* h-BN (space group P63/mmc), N on B's site next to interstitial H, at the measured lattice, charge -2, spin 1/2, about C1 symmetry, nucleus: B with 3 N at 1.43 to 1.44 Å, 2.39 Å from the atom with the most spin: HSE06 (remark: in a test radical the isotropic part was over 25% off the all-electron value) isotropic ¹¹B hyperfine coupling a 29.5 MHz, axial ¹¹B hyperfine coupling b (A∥ = a + 2b) 5.59 MHz